Calculated properties

Task: estimate the r2SCAN result for Si$_{3}$O$_{5}$(O$_{2}$) (P1, no. 1).
Answer: density 2.45 g/cm³ and cohesive energy 5.93 eV/atom

Q: What does r²SCAN+rVV10 give for Hf$_{3}$Mo intermetallic (Fm-3m, no. 225)?
A: The density is 13.30 g/cm³, the energy above competing phases is 205 meV/atom, the cohesive energy is 6.37 eV/atom and the states at Fermi level is 1.33 per eV per atom.

Q: What does PBE give for CaNi$_{4}$Al$_{2}$ intermetallic (P4$_{2}$/mnm, no. 136)?
A: The density is 5.39 g/cm³, the energy above competing phases is 101 meV/atom, the cohesive energy is 4.33 eV/atom and the states at Fermi level is 0.57 per eV per atom.

Q: What does r²SCAN+rVV10 give for Sr$_{2}$SiSe$_{4}$ (P2$_{1}$/m, no. 11)?
A: The density is 4.48 g/cm³, the energy above competing phases is -35 meV/atom and the cohesive energy is 4.40 eV/atom.

Q: What does r²SCAN+rVV10 give for BiHgZnO3 (P2/m)?
A: The density is 8.89 g/cm³, the energy above competing phases is 46 meV/atom and the cohesive energy is 3.40 eV/atom.

When BaZrO3 (Pm-3m) is measured, the density is 6.26 g/cm³ (cubic, theoretical density).
Task: estimate the r2SCAN result for cubic BaZrO$_{3}$ (Pm-3m, no. 221).
Answer: density 6.18 g/cm³, energy above competing phases -52 meV/atom and cohesive energy 6.85 eV/atom

Task: estimate the r2SCAN result for barium gadolinium protactinium oxide (Ba$_{2}$GdPaO$_{6}$) (P2$_{1}$/c, no. 14).
Answer: density 7.41 g/cm³, energy above competing phases -54 meV/atom and cohesive energy 6.75 eV/atom

Q: What does r2SCAN give for B2 LaZn?
A: The density is 6.42 g/cm³, the energy above competing phases is -8 meV/atom, the cohesive energy is 3.03 eV/atom and the states at Fermi level is 0.98 per eV per atom.

Q: What does r²SCAN+rVV10 give for spinel Ho$_{2}$MgSe$_{4}$?
A: The density is 5.82 g/cm³ and the energy above competing phases is 6 meV/atom.

Q: What does PBE give for BaAu$_{2}$ intermetallic (P6/mmm, no. 191)?
A: The density is 10.10 g/cm³, the cohesive energy is 3.42 eV/atom and the states at Fermi level is 0.32 per eV per atom.

Q: What does r2SCAN give for CsTaNbS4 (P21/m)?
A: The density is 5.03 g/cm³, the energy above competing phases is 91 meV/atom, the cohesive energy is 5.19 eV/atom and the states at Fermi level is 0.20 per eV per atom.

Q: What does PBE give for Ac$_{3}$Sn intermetallic (Pm-3m, no. 221)?
A: The density is 8.80 g/cm³, the energy above competing phases is 73 meV/atom, the cohesive energy is 3.89 eV/atom and the states at Fermi level is 1.25 per eV per atom.

Measurements on Rh (Fm-3m) find a density of 12.44 g/cm³ (298 K) and a cohesive energy of 5.75 eV per atom (tabulated as surface binding energy, taken equal to cohesive energy).
Task: estimate the PBE result for Rh (Fm-3m).
Answer: density 12.17 g/cm³, energy above competing phases -1 meV/atom, cohesive energy 5.73 eV/atom and states at Fermi level 1.35 per eV per atom

Q: What does r2SCAN give for cristobalite-type PON (I2$_{1}$2$_{1}$2$_{1}$, no. 24)?
A: The density is 2.72 g/cm³, the energy above competing phases is -56 meV/atom and the cohesive energy is 4.96 eV/atom.

In the lab, RbCdBr3 (Pnma) shows a density of 4.68 g/cm³ (NH4CdCl3 type).
Task: estimate the r²SCAN+rVV10 result for rubidium cadmium bromide (RbCdBr$_{3}$) (Pnma, no. 62).
Answer: density 4.73 g/cm³, energy above competing phases -24 meV/atom and cohesive energy 2.78 eV/atom

Q: What does r2SCAN give for TiNbIr$_{6}$ intermetallic (P4/mmm, no. 123)?
A: The density is 18.46 g/cm³, the energy above competing phases is -5 meV/atom, the cohesive energy is 7.47 eV/atom and the states at Fermi level is 0.47 per eV per atom.